Calculated properties

LiSc₂NbO₆ (#146); B3PW91; calculated widest gap near the Fermi level: 5.798 eV; calculated gap between filled and empty levels: 5.798 eV
SrCoSeO₆ (112̄0) surface (#149), 7.3 Å thick film; DFT-HSE06; electron affinity: 5.28 eV
Sr₂AgGa (#123); DFT-r2SCAN; lattice constant a: 3.842 Å; lattice constant c: 8.010 Å
Co2Pt2NiAl, (010) film, about 7 Å thick (on the ordered crystal's own axes), with Ru for the outermost Al; HISS; calculated band gap: 0.00 eV